Simulation summary

A Ga atom (neighbours O at 1.78, 1.84, 1.87 and 1.90 Å; nearest metal In at 2.98 Å; 2.31 Å from the defect) at interstitial H (charge +1; as a hydroxyl; nearest metals Ga at 2.3 Å, Zn at 2.6 Å, Zn at 2.8 Å, Ga at 3.3 Å and In at 3.5 Å) in a-InGaZnO₄ at a low density of 5.24 g/cm³ was studied in HSE06 ΔSCF on r2SCAN geometries (remark: not checked against measurements; a learned potential made the glass; without the cell's charged background, about 0.2 eV higher per unit of positive charge), where its core-level Ga 2p binding-energy shift (relative to its element's mean in the defect-free film) equals 0.48 eV.
Within HSE06 hybrid DFT, a C_O-Cuᵢ pair in low quartz (SiO₂) (charge +1, spin 1, about C1 symmetry, nucleus: O with 2 Si at 1.64 to 1.68 Å and 1 Cu at 2.05 Å, 2.6 Å from the atom with the most spin) (remark: the ground state is unsure; the sign means little, as η is near 1) is found to have a quadrupole coupling eQVzz/h of ¹⁷O of 4.33 MHz and a field-gradient asymmetry η of 0.92.